Computed values

compound & space group & case & method & remark & result \\
\hline
Nb-Fe-Zn compound Nb₃Fe₈Zn & P3m1 & - & PBEsol+DMFT & not the ground state & largest lasting moment of a d shell in the paramagnet 0.649 μB; largest instantaneous moment of a d shell 1.888 μB; mass enhancement of the quasiparticles 1.718 \\
Mn-Fe-Pt-Ni compound Mn₂Fe₃Pt₂Ni & Pmm2 & P = 6 GPa & PBEsol+DMFT & not the ground state & largest lasting moment of a d shell in the paramagnet 3.620 μB; largest instantaneous moment of a d shell 3.775 μB \\